Computed values

r²SCAN predicts that Ta₃Nb [Fm3̄m] has an interband ε2 (3 eV) of 17 and an interband ε2 (5 eV) of 18.

r²SCAN predicts that VCr₂Ni₉ [P4/mmm] has an interband ε2 (3 eV) of 18 and an interband ε2 (5 eV) of 6.2.